First-principles data

With r2SCAN, we obtain for an O atom (bonded to 1 Ga and 3 Zn at 1.93 to 2.13 Å) in amorphous InGaZnO4 (defect-free, quenched sample 4) (remark: such values missed their lab check; a learned potential made the glass) a quadrupole coupling C_Q of ¹⁷O of -1.62 MHz and a field-gradient asymmetry η of 0.26.